Calculated properties

DFT-PBEsol run on Mn3FeCo10 intermetallic [Pm, monoclinic] finished: mean bond length at the Mn site for 12-fold coordination = 2.434 angstrom, mean bond length at the Fe site for 12-fold coordination = 2.434 angstrom